r2SCAN+rVV10 predicts that the reaction Ru(EtCp)2 → C14H17Ru* + H* (by C-H scission; Ru(EtCp)2 = bis(ethylcyclopentadienyl)ruthenium) at a full inhibitor layer of 1-hexyne (bound by BuCCH → C6H9* + ½ H2; 6.3 per nm²), less one molecule per cell, on pristine Ru(0001) (1.57 nm² cell) has a Bader charge of the reacting C atom at the transition state of -0.17 e and a Bader charge of the reacting H atom at the transition state of -0.05 e.

r2SCAN+rVV10 predicts that the reaction O-AlMe2* + NH2 → O-AlMe(CH2)* + NH3 (hydrogen abstraction by a radical; following O-H* + AlMe3 → O-AlMe2* + CH4; the grafted Al is bonded to one O and one OH of the surface) on OH-terminated α-cristobalite SiO2(101) with 4.9 OH nm⁻² as single silanols (1.63 nm² cell) (remark: charges from the smooth valence density) has a Bader charge of the reacting C atom at the transition state of -0.74 e, a Bader charge of the reacting H atom at the transition state of 0.22 e and a Bader charge of the reacting N atom at the transition state of -1.05 e.